GGA-PBEsol predicts that SrZn2O3 (space group Immm) has a lowest q = 0 optical phonon frequency ν_opt (minus sign if imaginary) of 86.27 cm^-1, a mean electronic dielectric constant ε∞ of 4.639 and a polarization-averaged long-wavelength refractive index of 2.154.
GGA-PBEsol gives tetragonal NbAg8 (space group I4/mmm, No. 139) a lowest q = 0 optical phonon frequency ν_opt (minus sign if imaginary) of 78.36 cm^-1.
rVV10 gives triclinic C7H6N4S (space group P-1, No. 2) (at 0.5 GPa) a lowest q = 0 optical phonon frequency ν_opt (minus sign if imaginary) of 55.69 cm^-1.
SevenNet-0 (machine-learned potential) predicts that monoclinic Ba3HfZr2As6 (space group C2/m, No. 12) has a lowest q = 0 optical phonon frequency ν_opt (minus sign if imaginary) of 49.77 cm^-1.
GGA-PBEsol predicts that Hg2Cd2S3Se (space group Pmm2) has a lowest q = 0 optical phonon frequency ν_opt (minus sign if imaginary) of 24.37 cm^-1, a R at 589 nm of 28.54 %, an index of refraction at 589 nm of 3.152, an extinction coefficient at 589 nm of 0.635, an index of refraction at 193 nm of 2.104 and an extinction coefficient at 193 nm of 1.487.
SevenNet-l3i5+D3(BJ) (machine-learned potential) predicts that triclinic C10H8ClN3 (space group P-1, No. 2) has a lowest q = 0 optical phonon frequency ν_opt (minus sign if imaginary) of 29.14 cm^-1.
GAM gives orthorhombic Ga2AlAs3 (space group C222, No. 21) a lowest q = 0 optical phonon frequency ν_opt (minus sign if imaginary) of 78.86 cm^-1.
r²SCAN gives a sheet of InTe a lowest q = 0 optical phonon frequency ν_opt (minus sign if imaginary) of 32.70 cm^-1.
r²SCAN predicts that Co6PtGe4 (space group P3m1) (remark: doubtful) has a lowest q = 0 optical phonon frequency ν_opt (minus sign if imaginary) of -252.8 cm^-1.
PET-OMat-S (machine-learned potential) gives tetragonal FeGa5 (space group I4/mcm, No. 140) a lowest q = 0 optical phonon frequency ν_opt (minus sign if imaginary) of 35.71 cm^-1.
SevenNet-0 (machine-learned potential) gives orthorhombic CaPdNi (space group Imma, No. 74) a lowest q = 0 optical phonon frequency ν_opt (minus sign if imaginary) of 74.05 cm^-1.
PET-OMat-S (machine-learned potential) predicts that tetragonal Ta2Ir (space group I4/mmm, No. 139) has a lowest q = 0 optical phonon frequency ν_opt (minus sign if imaginary) of 94.34 cm^-1.